DFT results

* silicon-doped Hf0.75Zr0.25O2, monoclinic P21/c polymorph, 3.12% cation-site doping, stress-free, one quasi-random Hf23Zr8SiO64 cell: r²SCAN (remark: not checked against measurements) average ion-clamped dielectric constant ε_∞ 4.58
* polar orthorhombic (Pca21) HfO2 with La on 3.12% of the cation sites and P on 3.12% of the cation sites, stress-free, one quasi-random Hf30LaPO64 cell: r²SCAN (remark: not checked against measurements) average ion-clamped dielectric constant ε_∞ 4.63
* Sr:HfO2, tetragonal P42/nmc, 3.12% cation-site substitution with 1.56% compensating and 1.56% additional uncompensated O-site vacancies, stress-free, one quasi-random Hf31SrO62 cell: r²SCAN (remark: not checked against measurements; the tetragonal cell is distorted, and is tetragonal only on average) average ion-clamped dielectric constant ε_∞ 4.81
* polar orthorhombic (Pca21) Hf0.5Zr0.5O2 with Tm on 12.5% of the cation sites and compensating vacancies on 3.12% of the O sites, stress-free, one quasi-random Hf14Zr14Tm4O62 cell: PBEsol (remark: not checked against measurements) average ion-clamped dielectric constant ε_∞ 5.15
* Hf0.5Zr0.5O2:Pr (Pca2₁, 6.25% cation-site substitution, 1.56% of O sites vacant for charge balance), stress-free, one quasi-random Hf15Zr15Pr2O63 cell: HSE06 (remark: not checked against measurements) average ion-clamped dielectric constant ε_∞ 4.51
* yttrium and fluorine co-doped monoclinic HfO2 (P21/c) with cation-site and anion-site dopant fractions of 3.12% and 1.56% respectively, stress-free, one quasi-random Hf31YO63F cell: HSE06 (remark: not checked against measurements) average ion-clamped dielectric constant ε_∞ 4.22
* monoclinic (P21/c) Hf0.75Zr0.25O2 with Ti on 3.12% of the cation sites, stress-free, one quasi-random Hf23Zr8TiO64 cell: LDA (remark: not checked against measurements) average ion-clamped dielectric constant ε_∞ 5.14
* polar orthorhombic (Pca21) ZrO2 with Mg on 6.25% of the cation sites and Ta on 12.5% of the cation sites, stress-free, one quasi-random Zr26Ta4Mg2O64 cell: r²SCAN (remark: not checked against measurements) average ion-clamped dielectric constant ε_∞ 5.02
* monoclinic (P21/c) HfO2 with Y on 6.25% of the cation sites and W on 3.12% of the cation sites, stress-free, one quasi-random Hf29Y2WO64 cell: r2SCAN+rVV10 (remark: not checked against measurements) average ion-clamped dielectric constant ε_∞ 4.63